Simulation summary

FeOs2Al2 [I4/mmm] was studied in r2SCAN meta-GGA, where its maximum atomic magnetic moment μ$_{max}$ equals 3.32 μ_B, its J$_s$ equals 0.00 T, its abs(P(E$_F$)) equals 0.00 % and its E(lowest non-FM order) − E(FM) equals -14 meV per magnetic atom.
Within r2SCAN meta-GGA, SrMnO$_2$ [No. 33] is found to have a maximum atomic magnetic moment μ$_{max}$ of 3.82 μ_B, a J$_s$ of 0.00 T and an E(lowest non-FM order) − E(FM) of -106 meV per magnetic atom.
Within r²SCAN+rVV10, Nb$_4$Mn$_4$Fe$_9$Os$_3$Ge$_4$ [No. 146] is found to have a maximum atomic magnetic moment μ$_{max}$ of 3.72 μ_B, a J$_s$ of 1.14 T, an abs(P(E$_F$)) of 25 % and an E(lowest non-FM order) − E(FM) of 50 meV per magnetic atom.
NiMnO$_3$ [No. 12] was studied in r2SCAN meta-GGA, where its maximum atomic magnetic moment μ$_{max}$ equals 2.50 μ_B, its J$_s$ equals 0.25 T, its abs(P(E$_F$)) equals 100 % and its E(lowest non-FM order) − E(FM) equals -88 meV per magnetic atom. In experiments on NiMnO3 (R-3), the ordered moment is 2.2 μB (for Mn, neutron diffraction). In experiments on NiMnO3 (ilmenite, R-3), the saturation magnetisation is 0.126 T (298 K).
LiFe$_4$GaO$_8$ [No. 216] was studied in r²SCAN+U, where its maximum atomic magnetic moment μ$_{max}$ equals 3.96 μ_B, its J$_s$ equals 0.00 T and its E(lowest non-FM order) − E(FM) equals -4 meV per magnetic atom. In the lab, Li0.5Fe2Ga0.5O4 (alloy) shows a saturation moment per atom of 0.4 μB (78 K, quenched from 900 °C).
V$_5$Rh$_3$ [No. 115] was studied in r2SCAN meta-GGA, where its maximum atomic magnetic moment μ$_{max}$ equals 0.30 μ_B, its J$_s$ equals 0.06 T, its abs(P(E$_F$)) equals 23 % and its E(lowest non-FM order) − E(FM) equals 5 meV per magnetic atom.
CrTa18Nb4WS16 [Pm] was studied in r²SCAN+rVV10 (remark: the magnetic order is undecided), where its maximum atomic magnetic moment μ$_{max}$ equals 2.20 μ_B, its J$_s$ equals 0.03 T, its abs(P(E$_F$)) equals 74 % and its E(lowest non-FM order) − E(FM) equals 0.0 meV per magnetic atom.
Within r²SCAN+rVV10, Fe$_2$SeS$_2$ [No. 14] is found to have a maximum atomic magnetic moment μ$_{max}$ of 3.40 μ_B, a J$_s$ of 0.00 T and an E(lowest non-FM order) − E(FM) of -184 meV per magnetic atom.
Within r²SCAN+U, Al$_2$Mo$_4$O$_9$ [No. 12] is found to have a maximum atomic magnetic moment μ$_{max}$ of 1.73 μ_B and a J$_s$ of 0.00 T.
Within r2SCAN meta-GGA, Mn4Ni3Al [Imm2] is found to have a maximum atomic magnetic moment μ$_{max}$ of 3.59 μ_B, a J$_s$ of 0.98 T, an abs(P(E$_F$)) of 33 % and an E(lowest non-FM order) − E(FM) of -149 meV per magnetic atom.
Within r2SCAN meta-GGA, Li$_5$N [No. 136] (remark: the magnetic order is undecided) is found to have a maximum atomic magnetic moment μ$_{max}$ of 0.09 μ_B, a J$_s$ of 0.07 T and an abs(P(E$_F$)) of 19 %.
PrCuO$_3$ [No. 167] was studied in HSE06 hybrid DFT (remark: 4f moments left out), where its maximum atomic magnetic moment μ$_{max}$ equals 0.99 μ_B and its J$_s$ equals 0.00 T.